Relaxed structures from a DFT study of these cases:
- an O vacancy with added 2 F near the interface of SiO2 on the polar faces of 4H-SiC
- an O vacancy near the interface of SiO2 on the polar faces of 4H-SiC

They can include metastable forms and reference structures, such as a clean host or a free molecule. Learned potentials proposed many of the starting structures, and made any amorphous part.

A periodic cell (C91F2H8O62Si120), relaxed in r2SCAN:
283
Lattice="11.0972 0 0 -0.4268 11.089 0 -0.8096 0.6209 25.9901" pbc="T T T"
C 4.052 4.639 0.508
C 3.169 7.628 0.628
C 7.958 1.04 0.729
C 4.917 1.638 0.664
C 0.968 5.303 0.725
C 6.152 6.863 0.698
C 8.27 9.026 0.69
C 10.846 0.11 0.76
C 1.88 2.383 0.759
C 10.01 3.053 0.782
C 7.028 3.888 0.772
C 9.177 6.065 0.819
C 0.178 8.288 0.8
C 5.301 9.819 0.778
C 2.313 10.559 0.756
Si 3.617 2.902 1.24
Si 2.749 5.856 1.171
Si 6.59 2.174 1.342
Si 5.733 5.129 1.29
Si 7.848 7.321 1.347
Si 4.875 8.087 1.33
Si 1.891 8.818 1.34
Si 7.03 10.32 1.265
Si 1.455 0.661 1.376
Si 0.601 3.58 1.381
Si 8.732 4.315 1.388
Si -0.23 6.585 1.433
Si 9.977 9.498 1.37
Si 4.028 11.042 1.363
Si 9.629 1.364 1.49
C 2.747 5.843 3.125
C 6.592 2.149 3.23
C 3.615 2.899 3.165
C 5.726 5.109 3.191
C 7.872 7.318 3.23
C 4.876 8.071 3.214
C 1.902 8.803 3.229
C 7.032 10.31 3.186
C 4.031 11.033 3.241
C 1.466 0.667 3.256
C 9.6 1.386 3.325
C 0.616 3.608 3.259
C 8.732 4.353 3.26
C -0.224 6.57 3.286
C 9.996 9.519 3.253
Si 5.308 3.385 3.839
Si 2.337 4.125 3.821
Si 7.435 5.592 3.85
Si 4.446 6.339 3.82
Si 1.494 7.071 3.849
Si 6.59 8.569 3.833
Si 6.169 0.426 3.856
Si 3.182 1.177 3.854
Si 0.208 1.894 3.916
Si 8.296 2.63 3.886
Si 10.442 4.842 3.888
Si 9.579 7.802 3.884
Si 3.604 9.304 3.863
Si 0.616 10.024 3.875
Si 8.724 10.749 3.893
C 6.17 0.414 5.75
C 5.312 3.377 5.74
C 2.342 4.123 5.733
C 7.441 5.592 5.742
C 4.453 6.34 5.725
C 1.493 7.071 5.745
C 6.59 8.562 5.733
C 3.183 1.17 5.757
C 0.201 1.894 5.791
C 8.296 2.628 5.767
C 10.442 4.846 5.767
C 9.584 7.804 5.766
C 3.607 9.3 5.757
C 0.621 10.026 5.77
C 8.724 10.752 5.774
Si 1.481 0.665 6.401
Si 9.579 1.392 6.383
Si 6.585 2.135 6.375
Si 3.612 2.89 6.384
Si 0.639 3.626 6.379
Si 8.727 4.358 6.37
Si 5.729 5.108 6.358
Si 2.762 5.842 6.381
Si -0.217 6.575 6.37
Si 7.864 7.323 6.36
Si 4.885 8.063 6.369
Si 1.907 8.795 6.388
Si 10.011 9.528 6.395
Si 7.015 10.274 6.392
Si 4.037 11.023 6.387
C 8.732 4.354 8.247
C 5.728 5.109 8.243
C -0.211 6.579 8.246
C 7.863 7.328 8.236
C 1.481 0.667 8.291
C 9.579 1.388 8.255
C 6.582 2.124 8.258
C 3.615 2.883 8.284
C 0.645 3.626 8.258
C 2.761 5.839 8.279
C 4.888 8.06 8.265
C 1.909 8.795 8.279
C 10.014 9.532 8.278
C 7.016 10.276 8.284
C 4.036 11.018 8.285
Si 6.994 3.856 8.838
Si 9.164 6.111 8.828
Si 7.876 0.915 8.912
Si 4.884 1.649 8.938
Si 1.911 2.398 8.924
Si 10.04 3.104 8.85
Si 4.036 4.606 8.918
Si 1.054 5.344 8.911
Si 6.166 6.828 8.89
Si 3.19 7.563 8.918
Si 0.201 8.298 8.902
Si 8.3 9.041 8.899
Si 5.31 9.78 8.921
Si 2.334 10.52 8.917
Si -0.662 11.263 8.907
C 10.053 3.092 10.712
C 6.987 3.846 10.69
C 9.165 6.114 10.678
C 7.88 0.918 10.822
C 1.909 2.406 10.83
C 4.041 4.606 10.826
C 1.054 5.339 10.821
C 6.169 6.825 10.79
C 3.196 7.565 10.825
C 0.199 8.291 10.793
C 8.303 9.036 10.791
C 5.312 9.779 10.826
C 2.331 10.521 10.807
C -0.666 11.27 10.798
C 4.882 1.647 10.868
Si 8.735 4.351 11.108
Si 1.474 0.671 11.412
Si 5.774 5.088 11.398
Si -0.254 6.557 11.402
Si 7.886 7.294 11.393
Si 1.901 8.796 11.426
Si 10.018 9.537 11.398
Si 7.029 10.269 11.428
Si 9.589 1.421 11.451
Si 6.608 2.161 11.45
Si 3.603 2.898 11.501
Si 0.606 3.618 11.458
Si 2.767 5.84 11.458
Si 4.904 8.056 11.47
Si 4.026 10.994 11.485
C 8.741 4.334 12.833
C 1.478 0.673 13.268
C 5.818 5.072 13.282
C -0.281 6.528 13.306
C 7.906 7.263 13.291
C 1.883 8.794 13.303
C 10.024 9.552 13.268
C 7.037 10.262 13.304
C 9.585 1.447 13.428
C 6.622 2.171 13.385
C 0.567 3.622 13.412
C 2.786 5.855 13.363
C 4.923 8.048 13.417
C 4.029 10.978 13.417
C 3.584 2.917 13.461
Si 7.639 5.431 13.81
Si 6.2 0.409 13.94
Si 8.358 2.872 13.885
Si 10.198 4.787 13.86
Si 4.555 6.29 13.936
Si 1.425 7.068 13.904
Si 9.601 7.809 13.856
Si 0.622 10.043 13.896
Si 8.736 10.77 13.925
Si 3.163 1.146 13.965
Si 0.224 1.871 13.994
Si 5.346 3.403 13.972
Si 2.249 4.191 14.044
Si 6.669 8.52 13.966
Si 3.561 9.21 14.046
C 8.722 4.398 15.159
H 1.265 7.141 15.351
O 9.546 7.944 15.488
O 0.669 10.218 15.543
O 2.939 1.042 15.592
O 5.487 3.601 15.611
O 4.776 6.142 15.567
O 6.997 8.562 15.6
O 8.742 10.519 15.559
O 5.816 11.432 15.551
O 0.41 1.664 15.658
O 1.999 4.48 15.66
O 3.329 8.937 15.666
Si 8.494 9.011 16.133
Si 1.518 0.559 16.228
H 8.703 4.44 16.245
Si 5.164 4.89 16.541
Si 6.243 0.648 17.114
H 10.293 1.762 17.054
Si 2.387 5.128 17.103
O 2.418 6.748 17.119
Si 3.064 8.243 17.126
O 7.281 1.833 17.423
O 3.863 4.575 17.442
F 4.787 1.134 17.47
O 6.267 5.281 17.655
O 8.764 8.978 17.702
O 1.631 0.441 17.832
O 4.529 8.163 17.801
O 9.887 1.523 17.899
O 6.123 10.352 17.89
O 2.08 9.123 18.069
O 1.457 4.551 18.299
Si 8.521 2.185 18.408
O 8.689 3.803 18.542
Si 5.59 9.018 18.649
O 8.998 6.507 18.695
Si 8.415 8.003 18.937
Si 1.48 10.354 18.941
O 6.798 8.021 19.034
Si 5.883 5.118 19.257
O 2.975 2.667 19.46
O 5.497 3.561 19.466
Si 8.698 5.119 19.491
Si 1.807 3.759 19.677
H 4.827 6.019 19.708
O 0.074 10.06 19.679
O 8.142 1.493 19.816
O 5.07 1.078 19.996
O 4.878 9.499 20.008
Si 4.45 2.552 20.105
O 7.228 5.329 20.134
O 0.46 3.04 20.215
O 2.529 10.688 20.152
O 9.044 8.634 20.272
Si 4.095 10.769 20.594
O 9.769 4.916 20.675
O 2.341 4.777 20.846
Si 10.081 9.741 20.831
Si 8.654 1.212 21.311
Si -0.556 3.652 21.332
O 9.238 11.032 21.328
F 4.309 2.866 21.652
O 9.491 2.525 21.773
O 1.021 6.771 21.783
O -0.267 9.082 22.108
O 7.331 1 22.242
Si 1.613 5.317 22.191
O 4.494 10.81 22.162
O 0.384 4.274 22.52
Si 0.16 7.695 22.79
Si 5.609 11.559 23.084
O 9.94 6.835 23.222
O 2.526 5.54 23.508
O 5.231 1.545 23.949
O 8.839 4.464 24.097
O 1.116 7.957 24.077
O 9.787 2.039 24.322
O 4.092 3.706 24.256
O 5.072 5.989 24.312
O 3.932 8.184 24.266
O 6.686 8.222 24.282
O 2.404 10.13 24.337
O 8.698 10.385 24.328
O 6.144 10.601 24.252
O -0.003 11.222 24.335
O 2.603 1.595 24.373
Si 9.586 5.885 24.476
Si 3.666 5.186 24.611
Si 4.051 2.213 24.78
Si 5.317 7.51 24.82
Si 2.442 8.574 24.772
Si 7.312 9.66 24.823
Si 1.496 11.321 24.904
Si 9.632 11.626 24.887
Si 8.809 3.124 25.044
O 7.467 2.127 25.321
O -0.093 5.671 25.283
O 8.542 6.76 25.363
H 0.993 3.016 25.653
H 6.251 4.497 25.667
H -0.648 8.861 25.695
H 4.459 10.453 25.675

A periodic cell (C91F2H8O62Si120), relaxed in r2SCAN:
283
Lattice="11.0972 0 0 -0.4268 11.089 0 -0.8096 0.6209 25.9901" pbc="T T T"
C 4.048 4.636 0.507
C 3.164 7.629 0.63
C 7.951 1.04 0.732
C 4.915 1.64 0.652
C 0.961 5.304 0.725
C 6.146 6.863 0.698
C 8.259 9.03 0.69
C 10.839 0.111 0.765
C 1.874 2.384 0.758
C 10.002 3.055 0.786
C 7.023 3.89 0.773
C 9.17 6.067 0.822
C 0.171 8.29 0.799
C 5.294 9.819 0.781
C 2.307 10.56 0.755
Si 3.612 2.902 1.238
Si 2.744 5.856 1.169
Si 6.585 2.176 1.342
Si 5.728 5.13 1.291
Si 7.841 7.323 1.349
Si 4.87 8.088 1.332
Si 1.885 8.819 1.341
Si 7.023 10.322 1.27
Si 1.449 0.662 1.377
Si 0.595 3.581 1.382
Si 8.726 4.318 1.393
Si -0.236 6.587 1.434
Si 9.97 9.499 1.371
Si 4.022 11.044 1.36
Si 9.623 1.366 1.494
C 2.744 5.845 3.124
C 6.588 2.152 3.23
C 3.612 2.9 3.163
C 5.722 5.112 3.192
C 7.868 7.321 3.231
C 4.873 8.074 3.215
C 1.898 8.806 3.229
C 7.028 10.313 3.189
C 4.028 11.037 3.239
C 1.462 0.67 3.257
C 9.596 1.389 3.328
C 0.612 3.611 3.26
C 8.728 4.356 3.263
C -0.227 6.573 3.287
C 9.992 9.521 3.254
Si 5.304 3.388 3.84
Si 2.334 4.128 3.821
Si 4.443 6.342 3.821
Si 1.491 7.074 3.849
Si 6.586 8.573 3.835
Si 6.165 0.43 3.858
Si 3.178 1.18 3.855
Si 0.205 1.897 3.918
Si 8.292 2.633 3.889
Si 10.439 4.845 3.89
Si 7.432 5.596 3.852
Si 9.576 7.805 3.885
Si 3.601 9.308 3.862
Si 0.613 10.027 3.876
Si 8.721 10.752 3.895
C 5.311 3.382 5.741
C 2.341 4.128 5.733
C 7.44 5.597 5.743
C 4.452 6.345 5.726
C 1.492 7.075 5.745
C 6.588 8.567 5.734
C 6.168 0.419 5.751
C 3.182 1.175 5.758
C 0.199 1.899 5.792
C 8.294 2.632 5.769
C 10.441 4.851 5.768
C 9.583 7.809 5.767
C 3.606 9.306 5.757
C 0.62 10.031 5.771
C 8.722 10.756 5.776
Si 1.48 0.671 6.403
Si 9.577 1.397 6.386
Si 6.584 2.14 6.377
Si 3.611 2.895 6.386
Si 0.638 3.63 6.381
Si 8.726 4.362 6.372
Si 5.728 5.113 6.36
Si 2.762 5.846 6.381
Si -0.217 6.58 6.37
Si 7.864 7.329 6.361
Si 4.883 8.069 6.37
Si 1.906 8.801 6.388
Si 10.01 9.534 6.396
Si 7.014 10.28 6.394
Si 4.035 11.028 6.389
C 8.733 4.36 8.249
C 5.729 5.115 8.243
C -0.209 6.585 8.246
C 7.865 7.334 8.236
C 1.482 0.674 8.293
C 9.579 1.395 8.258
C 6.582 2.131 8.261
C 3.615 2.89 8.286
C 0.646 3.631 8.259
C 2.762 5.846 8.279
C 4.888 8.068 8.265
C 1.91 8.802 8.279
C 10.016 9.539 8.279
C 7.017 10.283 8.286
C 4.037 11.026 8.286
Si 6.995 3.863 8.841
Si 9.166 6.116 8.827
Si 7.876 0.923 8.917
Si 4.885 1.657 8.942
Si 1.913 2.406 8.927
Si 10.042 3.11 8.854
Si 4.037 4.613 8.92
Si 1.057 5.35 8.912
Si 6.167 6.835 8.889
Si 3.192 7.57 8.918
Si 0.202 8.305 8.902
Si 8.302 9.048 8.899
Si 5.311 9.788 8.922
Si 2.335 10.528 8.919
Si -0.661 11.27 8.91
C 10.056 3.098 10.717
C 6.989 3.855 10.693
C 9.17 6.119 10.674
C 7.881 0.928 10.827
C 1.913 2.415 10.834
C 4.044 4.616 10.828
C 1.06 5.346 10.821
C 6.172 6.835 10.785
C 3.199 7.573 10.825
C 0.203 8.299 10.793
C 8.308 9.045 10.79
C 5.315 9.789 10.827
C 2.334 10.531 10.809
C -0.662 11.278 10.802
C 4.884 1.658 10.873
Si 8.738 4.357 11.111
Si 1.478 0.681 11.416
Si 5.776 5.1 11.399
Si -0.249 6.563 11.397
Si 7.891 7.3 11.385
Si 1.905 8.806 11.427
Si 10.023 9.546 11.399
Si 7.034 10.276 11.431
Si 9.59 1.427 11.459
Si 6.609 2.172 11.457
Si 3.605 2.909 11.508
Si 0.61 3.627 11.462
Si 2.772 5.85 11.463
Si 4.908 8.065 11.467
Si 4.029 11.005 11.487
C 8.745 4.34 12.836
C 1.484 0.685 13.273
C 5.822 5.09 13.281
C -0.272 6.533 13.294
C 7.915 7.268 13.276
C 1.891 8.806 13.303
C 10.032 9.559 13.269
C 7.045 10.267 13.307
C 9.587 1.449 13.441
C 6.621 2.186 13.396
C 0.571 3.632 13.417
C 2.793 5.868 13.371
C 4.931 8.061 13.408
C 4.035 10.993 13.419
C 3.586 2.933 13.472
Si 7.643 5.442 13.808
Si 9.611 7.812 13.84
Si 6.207 0.417 13.935
Si 8.361 2.88 13.891
Si 10.203 4.798 13.86
Si 4.565 6.31 13.944
Si 1.428 7.082 13.902
Si 0.629 10.053 13.898
Si 8.742 10.765 13.942
Si 3.168 1.162 13.974
Si 0.227 1.881 13.998
Si 5.347 3.429 13.984
Si 6.68 8.519 13.957
Si 3.573 9.224 14.042
Si 2.25 4.209 14.058
C 8.726 4.411 15.163
H 1.254 7.162 15.344
O 9.563 7.923 15.468
O 0.68 10.234 15.544
O 5.843 11.442 15.545
O 2.944 1.067 15.604
O 5.477 3.675 15.614
O 4.806 6.198 15.578
O 7.014 8.523 15.587
O 8.746 10.483 15.574
O 0.407 1.679 15.661
O 1.989 4.513 15.675
O 3.362 8.956 15.661
Si 8.508 8.967 16.144
Si 1.517 0.577 16.23
H 8.709 4.457 16.25
Si 5.151 4.945 16.57
H 10.156 1.774 16.998
Si 2.343 5.207 17.109
O 2.384 6.822 17.1
Si 3.095 8.286 17.129
Si 5.836 11.453 17.129
O 3.829 4.724 17.474
F 4.309 11.163 17.52
O 7.043 1.697 17.593
F 4.58 2.391 17.681
O 6.222 5.25 17.742
O 8.833 8.842 17.698
O 1.615 0.463 17.833
O 9.705 1.459 17.791
O 4.56 8.174 17.815
O 6.481 10.133 17.802
O 2.096 9.152 18.059
O 1.434 4.624 18.32
Si 8.384 2.093 18.433
O 8.545 3.707 18.606
Si 5.698 8.966 18.635
O 8.984 6.385 18.711
Si 8.46 7.903 18.948
Si 1.5 10.375 18.933
O 6.84 7.921 19.092
Si 4.408 2.509 19.241
Si 5.788 5.228 19.351
O 2.827 2.613 19.478
Si 8.605 5.037 19.539
Si 1.75 3.784 19.683
H 4.826 6.256 19.722
O 0.108 10.069 19.694
O 5.205 3.777 19.773
O 5.045 1.216 19.944
O 8.139 1.383 19.854
O 5.009 9.643 19.921
O 2.578 10.715 20.11
O 0.388 3.081 20.186
O 7.161 5.324 20.2
O 9.13 8.545 20.26
Si 4.146 10.864 20.511
O 9.657 4.854 20.742
Si -0.982 9.693 20.826
O 2.332 4.737 20.88
Si 8.674 1.14 21.34
O 9.235 10.947 21.344
Si -0.596 3.625 21.358
O 9.519 2.442 21.798
O 1.001 6.739 21.785
O -0.229 9.068 22.115
O 4.522 10.866 22.084
Si 1.591 5.291 22.208
O 7.367 0.972 22.289
O 0.359 4.249 22.533
Si 0.162 7.676 22.798
Si 5.607 11.562 23.07
O 9.93 6.835 23.229
O 2.498 5.537 23.525
O 5.214 1.575 23.888
O 8.823 4.463 24.097
O 1.118 7.933 24.085
O 4.062 3.703 24.215
O 9.789 2.049 24.341
O 5.059 5.985 24.312
O 3.927 8.183 24.266
O 6.675 8.226 24.281
O 2.39 10.123 24.333
O 8.665 10.409 24.328
O 6.093 10.596 24.258
O -0.018 11.216 24.34
O 2.597 1.585 24.369
Si 9.572 5.883 24.479
Si 3.653 5.182 24.611
Si 4.044 2.214 24.765
Si 5.31 7.508 24.82
Si 2.437 8.569 24.774
Si 7.285 9.671 24.823
Si 1.485 11.315 24.903
Si 9.62 11.631 24.893
Si 8.798 3.127 25.05
O 7.455 2.127 25.322
O -0.108 5.666 25.285
O 8.527 6.756 25.365
H 0.985 3.017 25.653
H 6.249 4.502 25.668
H -0.655 8.862 25.694
H 4.454 10.452 25.679

A periodic cell (C91F2H8O62Si120), relaxed in r2SCAN:
283
Lattice="11.0972 0 0 -0.4268 11.089 0 -0.8096 0.6209 25.9901" pbc="T T T"
C 4.048 4.636 0.507
C 3.164 7.628 0.63
C 7.952 1.04 0.732
C 4.915 1.64 0.652
C 0.961 5.304 0.725
C 6.146 6.862 0.698
C 8.259 9.029 0.69
C 10.839 0.111 0.765
C 1.874 2.384 0.758
C 10.002 3.055 0.786
C 7.023 3.89 0.773
C 9.17 6.067 0.822
C 0.172 8.29 0.799
C 5.294 9.819 0.781
C 2.307 10.56 0.755
Si 3.612 2.901 1.238
Si 2.744 5.856 1.169
Si 6.585 2.176 1.342
Si 5.728 5.13 1.291
Si 7.841 7.323 1.349
Si 4.87 8.088 1.332
Si 1.885 8.819 1.341
Si 7.023 10.322 1.27
Si 1.449 0.662 1.377
Si 0.595 3.581 1.382
Si 8.726 4.318 1.393
Si -0.236 6.586 1.434
Si 9.97 9.499 1.371
Si 4.022 11.044 1.36
Si 9.623 1.366 1.494
C 2.744 5.845 3.124
C 6.588 2.152 3.23
C 3.612 2.9 3.163
C 5.722 5.112 3.192
C 7.868 7.321 3.231
C 4.873 8.074 3.215
C 1.898 8.806 3.229
C 7.028 10.313 3.189
C 4.028 11.037 3.239
C 1.462 0.669 3.257
C 9.596 1.389 3.328
C 0.613 3.611 3.26
C 8.728 4.356 3.263
C -0.227 6.573 3.287
C 9.992 9.521 3.254
Si 5.304 3.388 3.84
Si 2.334 4.128 3.821
Si 4.443 6.342 3.821
Si 1.491 7.073 3.849
Si 6.586 8.572 3.835
Si 6.165 0.43 3.858
Si 3.178 1.18 3.855
Si 0.205 1.897 3.918
Si 8.292 2.633 3.889
Si 10.439 4.845 3.89
Si 7.432 5.595 3.852
Si 9.576 7.805 3.885
Si 3.601 9.308 3.862
Si 0.613 10.027 3.876
Si 8.721 10.752 3.895
C 5.311 3.382 5.741
C 2.341 4.127 5.733
C 7.44 5.597 5.743
C 4.452 6.345 5.726
C 1.492 7.075 5.745
C 6.588 8.567 5.734
C 6.168 0.419 5.751
C 3.182 1.175 5.758
C 0.199 1.899 5.792
C 8.294 2.632 5.769
C 10.441 4.851 5.768
C 9.583 7.809 5.767
C 3.606 9.306 5.757
C 0.62 10.031 5.771
C 8.723 10.756 5.776
Si 1.48 0.67 6.402
Si 9.578 1.397 6.386
Si 6.584 2.139 6.377
Si 3.611 2.895 6.386
Si 0.638 3.63 6.381
Si 8.726 4.362 6.372
Si 5.728 5.112 6.36
Si 2.762 5.846 6.381
Si -0.217 6.58 6.37
Si 7.864 7.328 6.361
Si 4.883 8.069 6.37
Si 1.907 8.8 6.388
Si 10.01 9.533 6.396
Si 7.014 10.28 6.394
Si 4.035 11.028 6.389
C 8.733 4.359 8.249
C 5.729 5.115 8.243
C -0.209 6.585 8.246
C 7.865 7.334 8.236
C 1.482 0.674 8.292
C 9.579 1.395 8.258
C 6.583 2.131 8.261
C 3.615 2.89 8.286
C 0.646 3.631 8.259
C 2.762 5.846 8.279
C 4.889 8.068 8.265
C 1.91 8.802 8.279
C 10.016 9.539 8.279
C 7.017 10.283 8.286
C 4.037 11.025 8.286
Si 6.995 3.863 8.841
Si 9.166 6.116 8.827
Si 7.876 0.923 8.917
Si 4.885 1.657 8.942
Si 1.913 2.405 8.927
Si 10.042 3.109 8.854
Si 4.037 4.613 8.92
Si 1.057 5.35 8.912
Si 6.167 6.835 8.889
Si 3.192 7.57 8.918
Si 0.202 8.305 8.902
Si 8.302 9.048 8.899
Si 5.311 9.788 8.922
Si 2.335 10.527 8.919
Si -0.661 11.27 8.91
C 10.056 3.098 10.717
C 6.99 3.855 10.693
C 9.17 6.119 10.674
C 7.882 0.928 10.827
C 1.913 2.415 10.834
C 4.044 4.615 10.828
C 1.06 5.346 10.821
C 6.172 6.835 10.785
C 3.199 7.573 10.825
C 0.203 8.299 10.793
C 8.308 9.045 10.79
C 5.315 9.789 10.827
C 2.334 10.53 10.809
C -0.662 11.278 10.801
C 4.884 1.657 10.872
Si 8.738 4.357 11.111
Si 1.478 0.681 11.416
Si 5.776 5.1 11.399
Si -0.248 6.563 11.397
Si 7.891 7.3 11.385
Si 1.905 8.805 11.427
Si 10.023 9.546 11.399
Si 7.035 10.276 11.431
Si 9.591 1.427 11.459
Si 6.609 2.172 11.457
Si 3.605 2.909 11.508
Si 0.61 3.627 11.462
Si 2.772 5.85 11.463
Si 4.909 8.065 11.467
Si 4.029 11.005 11.487
C 8.745 4.34 12.836
C 1.484 0.685 13.273
C 5.822 5.09 13.281
C -0.272 6.533 13.294
C 7.915 7.268 13.276
C 1.892 8.806 13.303
C 10.032 9.559 13.269
C 7.045 10.267 13.307
C 9.587 1.449 13.441
C 6.621 2.186 13.396
C 0.571 3.632 13.417
C 2.793 5.868 13.371
C 4.931 8.061 13.408
C 4.035 10.993 13.419
C 3.587 2.933 13.472
Si 7.643 5.442 13.808
Si 9.611 7.812 13.84
Si 6.207 0.417 13.935
Si 8.362 2.88 13.891
Si 10.203 4.798 13.86
Si 4.565 6.31 13.944
Si 1.429 7.082 13.901
Si 0.63 10.053 13.897
Si 8.742 10.765 13.942
Si 3.168 1.162 13.974
Si 0.227 1.881 13.997
Si 5.347 3.429 13.984
Si 6.68 8.519 13.957
Si 3.573 9.224 14.042
Si 2.25 4.209 14.058
C 8.727 4.41 15.163
H 1.254 7.162 15.344
O 9.563 7.922 15.468
O 0.68 10.234 15.544
O 5.843 11.442 15.546
O 2.945 1.066 15.604
O 5.477 3.676 15.614
O 4.806 6.198 15.578
O 7.015 8.522 15.587
O 8.746 10.482 15.574
O 0.408 1.679 15.66
O 1.989 4.514 15.675
O 3.363 8.957 15.661
Si 8.508 8.967 16.144
Si 1.517 0.577 16.23
H 8.711 4.456 16.25
Si 5.151 4.945 16.57
H 10.155 1.778 16.996
Si 2.343 5.208 17.109
O 2.384 6.822 17.099
Si 3.096 8.287 17.129
Si 5.836 11.453 17.129
O 3.829 4.725 17.473
F 4.309 11.163 17.52
O 7.042 1.697 17.594
F 4.579 2.391 17.682
O 6.222 5.25 17.742
O 8.832 8.841 17.698
O 1.615 0.463 17.833
O 9.704 1.462 17.788
O 4.559 8.174 17.816
O 6.481 10.134 17.802
O 2.096 9.153 18.059
O 1.433 4.625 18.32
Si 8.384 2.094 18.434
O 8.543 3.707 18.608
Si 5.698 8.967 18.636
O 8.983 6.385 18.712
Si 8.46 7.903 18.949
Si 1.499 10.375 18.933
O 6.84 7.922 19.093
Si 4.406 2.509 19.241
Si 5.786 5.229 19.351
O 2.825 2.613 19.477
Si 8.603 5.038 19.541
Si 1.748 3.785 19.682
H 4.824 6.258 19.721
O 0.107 10.07 19.694
O 5.202 3.779 19.772
O 5.043 1.217 19.945
O 8.14 1.38 19.853
O 5.009 9.644 19.921
O 2.578 10.715 20.11
O 0.385 3.083 20.184
O 7.159 5.324 20.201
O 9.13 8.544 20.26
Si 4.145 10.865 20.511
O 9.653 4.854 20.746
Si -0.982 9.693 20.827
O 2.332 4.736 20.879
Si 8.674 1.139 21.34
O 9.234 10.946 21.345
Si -0.598 3.625 21.358
O 9.519 2.441 21.798
O 1.001 6.739 21.785
O -0.227 9.067 22.115
O 4.521 10.867 22.085
Si 1.591 5.29 22.208
O 7.367 0.972 22.288
O 0.359 4.248 22.533
Si 0.163 7.676 22.798
Si 5.607 11.562 23.07
O 9.93 6.835 23.229
O 2.498 5.536 23.525
O 5.214 1.575 23.889
O 8.824 4.463 24.097
O 1.119 7.933 24.085
O 4.063 3.703 24.215
O 9.789 2.049 24.341
O 5.059 5.985 24.312
O 3.928 8.183 24.266
O 6.676 8.226 24.281
O 2.39 10.123 24.333
O 8.665 10.408 24.328
O 6.093 10.595 24.258
O -0.018 11.216 24.34
O 2.597 1.585 24.369
Si 9.572 5.883 24.478
Si 3.653 5.181 24.611
Si 4.044 2.214 24.765
Si 5.311 7.507 24.82
Si 2.437 8.569 24.774
Si 7.285 9.671 24.823
Si 1.485 11.315 24.903
Si 9.62 11.631 24.893
Si 8.798 3.127 25.049
O 7.455 2.127 25.322
O -0.108 5.666 25.285
O 8.527 6.756 25.365
H 0.985 3.017 25.653
H 6.249 4.502 25.668
H -0.655 8.862 25.694
H 4.454 10.452 25.679
